DFT results

## monoclinic Sr15LaBi12Br4 (P2)
r2SCAN+rVV10 results
volume: 37 Å^3/atom

## TaSb2 (C2/m)
r²SCAN results
volume: 23 Å^3/atom

## trigonal MnAl2Sb2Te (P3m1)
r2SCAN+rVV10 results
volume: 30 Å^3/atom

## hexagonal KMoAs (P6_3/m)
r²SCAN results
volume: 28 Å^3/atom